Simulation summary

Formula  System  Theory  Effective coordination number of N  Mean bond length of N [Å]
wurtzite AlN with Mg on 12.5% of the cation sites and Si on 12.5% of the cation sites  stress-free, one quasi-random Al36Mg6Si6N48 cell  r²SCAN+rVV10  3.8  1.875
wurtzite Ga0.75Sc0.25N containing 4.17 at.% lutetium relative to total cations  unstressed, disorder represented by a single Ga34Sc12Lu2N48 quasirandom cell  r²SCAN+rVV10  3.9  1.986
wurtzite-structure AlN containing 12.5 at.% magnesium and 12.5 at.% tin relative to total cations  unstressed, disorder represented by a single Al36Mg6Sn6N48 quasirandom cell  r²SCAN+rVV10  3.8  1.924
wurtzite Al0.67Sc0.33N containing 16.7 at.% yttrium relative to total cations  (0001)-oriented film at -2% biaxial strain, single Al24Sc16Y8N48 special quasirandom structure  r²SCAN+rVV10  3.6  1.979
rock-salt GaN co-doped with 16.7 at.% Ca and 16.7 at.% Zr (cation basis)  unstressed, disorder represented by a single Ga32Ca8Zr8N48 quasirandom cell  r²SCAN+rVV10  4.1  2.082
wurtzite-structure AlN containing 33.3 at.% calcium and 16.7 at.% vanadium relative to total cations  unstressed, disorder represented by a single Al24Ca16V8N48 quasirandom cell  r²SCAN+rVV10  2.8  1.891
rock salt AlN with Zn on 25% of the cation sites and Zr on 25% of the cation sites  stress-free, one quasi-random Al24Zn12Zr12N48 cell  r²SCAN+rVV10  5.5  2.115
wurtzite-structure AlN containing 12.5 at.% calcium and 12.5 at.% hafnium relative to total cations  unstressed, disorder represented by a single Al36Ca6Hf6N48 quasirandom cell  r²SCAN+rVV10  3.6  1.930